Calculated properties

freestanding HfO2 membrane with (111) faces and 6 cation layers, derived from the polar oIII polymorph (Pca2_1), polar axis [001], 1×2 slab with 2 OH⁻ added to the positively poled face and 2 H⁺ to the negatively poled face, 2 Hf replaced by La and 1 O removed per 90 Å² cell, La in the outermost cation layer of the positively poled face by r²SCAN+rVV10 (remark: this method missed its lab check) -> segregation energy E_seg relative to the centre of the film (negative if favourable) -2.366 eV per La